DFT results

Q: What does r2SCAN meta-GGA give for In4Ni4La3 in Immm?
A: The plasma frequency is 3.19 eV, the rms Fermi velocity is 3.90 ×10⁵ m/s, the resistivity times mean free path is 19.6 ×10⁻¹⁶ Ω m², the lowest plasma frequency is 2.52 eV, the highest plasma frequency is 3.94 eV and the resistivity times mean free path along best axis is 13.3 ×10⁻¹⁶ Ω m².

Q: What does r2SCAN meta-GGA give for AuNiHf in Cmcm?
A: The states at Fermi level with spin-orbit coupling is 0.31 per eV per atom.

Task: estimate the r2SCAN meta-GGA result for CaLaAu2 in Amm2.
Answer: states at the Fermi level per eV per atom of its element (Ca 3d) 0.43, states at the Fermi level per eV per atom of its element (La 5d) 1.24, states at the Fermi level per eV per atom of its element (La 4f) 0.14 and states at the Fermi level per eV per atom of its element (Au 5d) 0.045

Task: estimate the r2SCAN meta-GGA result for InHo2Ge2 in P4/mbm.
Answer: interband ε2 (3 eV) 21 and interband ε2 (5 eV) 8.0

Q: What does r2SCAN meta-GGA give for CeIrH6 in R-3m?
A: The energy of formation is -0.57 eV per atom.

Task: estimate the r2SCAN meta-GGA result for Ni9CoFe2 in P4/mmm.
Answer: volume 10.8 Å³ per atom

Q: What does r2SCAN meta-GGA give for AuRu4Ti5 in P4/mmm?
A: The mean interband ε2 from 800 to 2500 nm is 33.

Q: What does r2SCAN meta-GGA give for Cu4Tl3NaTe2O12 in C2/m?
A: The elastic constant (C11) is 98.4 GPa, the elastic constant (C12) is 21.2 GPa, the elastic constant (C13) is 26.8 GPa, the elastic constant (C22) is 145 GPa, the elastic constant (C23) is 62.7 GPa and the elastic constant (C33) is 177 GPa.

Task: estimate the GW (G₀W₀@r²SCAN) result for delta-WO3.
Answer: calculated band gap 3.21 eV
As measured, WO3 (P-1) has a band gap of 2.6 eV (δ (triclinic), before transition to ε phase near -40 C).

Q: What does r²SCAN+rVV10 give for AgK2CsCl4 in Cmcm?
A: The hole mass (along a) is 2.1 m_e and the hole mass (along c) is 3.7 m_e.

Q: What does r²SCAN+U+rVV10 shifted to the HSE06 gap give for FeAgTlBr4 in I-4?
A: The refractive index at long wavelengths is 1.92, the electronic permittivity is 3.70, the refractive index at 589 nm is 1.98, the birefringence at long wavelengths is 0.137, the birefringence at 589 nm is 0.155 and the Abbe number is 22.

Q: What does r²SCAN+rVV10 give for PdHg2Rb2Br2Cl6 in C2/m?
A: The nearest neighbours (Pd–Cl) is 2.31 Å, the nearest neighbours (Hg–Cl) is 2.36 Å, the nearest neighbours (Hg–Br) is 2.46 Å and the nearest neighbours (Rb–Cl) is 3.33 Å.

Q: What does r²SCAN+rVV10 give for AlAuSrBa in R3m?
A: The reflectance (450 nm) is 57 %, the reflectance (550 nm) is 59 %, the reflectance (633 nm) is 60 % and the reflectance (650 nm) is 62 %.

Q: What does r2SCAN meta-GGA give for ZnSr2S3 in Pnma?
A: The gap slope with pressure is -35.5 meV/GPa, the calculated gap slope with log volume is 1.86 eV, the calculated least direct gap slope with log volume is 1.86 eV and the hydrostatic bulk modulus is 52.3 GPa.

Task: estimate the r2SCAN meta-GGA result for MnZr2Ge2 in P4/mbm.
Answer: energy of formation -0.70 eV per atom

Task: estimate the r2SCAN meta-GGA result for monoclinic Zn7Mg4.
Answer: width of hyperbolic range 0.00 eV and mean interband ε2 from 800 to 2500 nm 94

Q: What does r2SCAN meta-GGA give for La2Pt4AuAl3 in P-4m2?
A: The wavelength (dip in reflectance) is 460 nm and the reflectance (dip in reflectance) is 39 %.

Task: estimate the r2SCAN meta-GGA result for Ga3Ca7N2 in Cmmm.
Answer: net moment 0.00 μB per atom

Q: What does r2SCAN meta-GGA give for RuZr6Ge2 in P-62m?
A: The states at the Fermi level is 1.15 per eV per atom.

Task: estimate the r²SCAN+rVV10 shifted to the HSE06 gap result for anti-K2NiF4-type Sr4P2O.
Answer: calculated onset above band gap 0.07 eV, onset of direct absorption at 10 per μm 2.88 eV, direct absorption at 589 nm 3.0 per μm and efficiency of an ideal solar cell 0.5 μm thick by direct absorption 21.6 %

Task: estimate the r²SCAN+rVV10 result for NpAc3Rb3Se8 in R-3m.
Answer: electron density of states mass 6.8 m_e, effective density of conduction states at 300 K 4.5e+20 per cm³, distance to the next conduction band of its spin 0.00 eV, hole mass 3.5 m_e, hole density of states mass 3.1 m_e and effective density of valence states at 300 K 1.4e+20 per cm³

Q: What does HSE06 hybrid DFT give for C8H8Cl4N4Zn in Cmcm?
A: The calculated least direct gap is 4.07 eV and the calculated band gap with spin-orbit coupling is 4.00 eV.

Task: estimate the r²SCAN+rVV10 result for TlBi5S8 in Cm.
Answer: electrons per atom (filled shells, S 3p) 4.7 and band centre from the valence band top (filled shells, S 3p) -2.24 eV

Q: What does r²SCAN+U give for Fe5Mn3Ca2Sr6O24 in P2?
A: The states at the Fermi level is 0.11 per eV per atom.